Simulation summary

Within PBEsol ΔSCF on r2SCAN+rVV10 geometries, an N atom (in NH; bonded to H, and to 3 Cu of the surface) of the adsorbed product of the step NH2* → NH* + H* (earlier: NH2 is adsorbed alone) on clean Cu(111) surface (at a coverage of 1.14/nm²) (remark: the product may have lower forms) is found to have a core-level N 1s binding energy (from the Fermi level, calibrated to one measured line) of 396.63 eV.
An N atom (in a molecule with no bond to the surface; bonded to 2 H and N; accepting an H bond from O) of intact adsorbed MeNHNH2 on α-cristobalite SiO2(101) with 4.9 single silanols per nm² (coverage 0.61 per nm²) was studied in r2SCAN ΔSCF on r2SCAN+rVV10 geometries (remark: its lab check passed, but had no case like this), where its core-level N 1s binding energy (from the vacuum level of the adsorbate-free surface, calibrated to one measured line) equals 406.45 eV.
Within PBEsol ΔSCF on r2SCAN+rVV10 geometries, an N atom (in C6H18HfN3; bonded to 2 C and Hf; one of 3 alike) of the adsorbed product of the step S-H* + Hf(NMe2)4 → S-Hf(NMe2)3* + HNMe2 on Ge(100)-(2×1) with every dimer capped by one SH and one H, the SH groups aligned on one side of the row (at a coverage of 0.78/nm²) (remark: its lab check passed, but had no case like this; the product may have lower forms) is found to have a core-level N 1s binding energy (from the vacuum level of the adsorbate-free surface, calibrated to one measured line) of 403.06 eV.
Within r2SCAN ΔSCF on HSE06 geometries, an added N atom (bonded to 1 Si at 1.68 Å, 1 Zn at 1.91 Å and 1 In at 2.03 Å; 0.6 Å into the amorphous InGaZnO4 from the interface) at an O vacancy with 2 N in place of 2 O beside it (charge 0; 1.3 Å into the amorphous InGaZnO4 from the interface) in a stack of SiO2 on InGaZnO4 (both amorphous, model 2) (remark: atoms' shifts narrowly missed their lab check; one small model of the interface; includes a wider rearrangement of the stack; atoms move off their sites) is found to have a core-level N 1s binding energy (from the valence band maximum of amorphous InGaZnO4, calibrated to one measured line) of 394.60 eV.